{"compound": "Fe3TlO4 (iron thallium oxide)", "space_group": "I4/m, No. 87", "method": "PBE+U", "formation energy [eV per atom]": -1.27}
{"compound": "In4SSe2Te", "space_group": "P3m1, No. 156", "method": "PET-OMat-S+D3(BJ) (machine-learned potential)", "formation energy [eV per atom]": -0.45}
{"compound": "ErMn6Ge6", "space_group": "P6/mmm", "method": "GGA-PBE", "formation energy [eV per atom]": -0.31}
{"compound": "ReS3TeW", "space_group": "P3m1, No. 156", "method": "vdW-DF-cx", "remark": "doubtful: it includes the strain energy of another functional's geometry", "formation energy [eV per atom]": -0.45}